r²SCAN gives IrSnRhO6 [P42nm] a resistivity times mean free path along worst axis of 622 ×10⁻¹⁶ Ω m².
r²SCAN predicts that Ga3Zn9Mo2 [P-3m1] has a resistivity times mean free path along worst axis of 20.3 ×10⁻¹⁶ Ω m².
r²SCAN gives Ti3Te2Se2 [C2/m] a resistivity times mean free path along worst axis of 80.4 ×10⁻¹⁶ Ω m² and a spin polarisation of current of -9 %.
r²SCAN predicts that Cr3PdS6 [R-3] has a resistivity times mean free path along worst axis of 56.5 ×10⁻¹⁶ Ω m² and a spin polarisation of current of -51 %.